Simulation summary

Crystal & Symmetry & Theory & Average DOS within approximately ±0.2 eV of the Fermi level [states/eV per atom] & Hill shear modulus [GPa] & Isotropic Young's modulus in the Voigt–Reuss–Hill (VRH) scheme [GPa] & Second-order elastic constant C11 [GPa] & Second-order elastic constant C12 [GPa] & Second-order elastic constant C13 [GPa] \\
\hline
Nb3Ru4Ir & #139 & PBEsol & 1.085 & 101.5 & 269.9 & 352.2 & 221.4 & 219.4 \\